Calculated properties

HfAu8 [I4/mmm, tetragonal] by r²SCAN → real permittivity ε′ at 633 nm -9.0, absorptive part ε_2 of the complex permittivity for 633 nm light 13
Ni9Zn2Sn [P4/mmm, tetragonal] by r²SCAN → real permittivity ε′ at 633 nm -12, absorptive part ε_2 of the complex permittivity for 633 nm light 21
As8Te3 [R-3m, rhombohedral] by r²SCAN+rVV10 → real permittivity ε′ at 633 nm 4.5, absorptive part ε_2 of the complex permittivity for 633 nm light 44
PdAuTe4 [P2/m, monoclinic] by r²SCAN+rVV10 → real permittivity ε′ at 633 nm -18, absorptive part ε_2 of the complex permittivity for 633 nm light 25